Simulation summary

At the DFT (r2SCAN) level, CeRu2Ge2 (cerium ruthenium germanide) (#139) shows a magnetic moment of 0.19 μB per atom. As measured, it has a saturation moment per atom of 0.38 μB (ThCr2Si2 type, spontaneous moment, approximate).